{"compound": "Cu3Au-type Pt₃Sn", "system": "(001)-plane biaxial strain: +2%, cell clamped out of plane", "method": "PET-OMat-S (machine-learned potential)", "lowest Γ-point phonon frequency excluding acoustic modes (imaginary reported as negative) [cm-1]": 62.75}
{"compound": "Sr₂CrNbO₆", "space_group": "C2/m", "system": "at 6 GPa", "method": "MACE-MPA-0 (machine-learned potential)", "remark": "not the ground state", "lowest Γ-point phonon frequency excluding acoustic modes (imaginary reported as negative) [cm-1]": 47.38}